Simulation summary

bare beta-Ga2O3(010), reaction MoO2Cl2 → MoO2Cl* + Cl* (dissociative adsorption), in-plane supercell area 1.37 nm² by HSE06-D3(BJ)//r2SCAN+rVV10 (remark: not checked against measurements) => adsorption energy before reaction (negative if bound) -3.25 eV, ΔE_rxn from the separated reactants to the product -3.60 eV, product energy referenced to the separated reactants, at the energetically preferred site found -4.82 eV
free-standing 2H-MoS2 monolayer with Au at the Mo site by HSE06 (remark: the spin is unsure; such sites, shapes and spins missed their lab check) => net spin polarization N_↑ − N_↓ in the 0 charge state 3 μ_B